DFT results

Al3InP4 in No. 160 was studied in GGA-PBE, where its calculated density equals 2.995 g cm⁻³, its mean nearest-neighbor separation equals 2.399 Å, its unit cell dimension a equals 3.969 Å, its unit-cell parameter c equals 38.97 Å and its mean distance d_avg of the 4 nearest atoms from the P site equals 2.434 Å.